Computed values

Within r2SCAN meta-GGA, Fe3 Ni4 Zn1 [P4/mmm] is found to have a magnetic anisotropy field calculated with the r2SCAN functional of -0.80 T, a magnetic hardness parameter κ (r2SCAN) of 0.00, a BH_max limit from the r2SCAN functional of 0 kJ/m³ and a μ_0M (r2SCAN) of 1.47 T.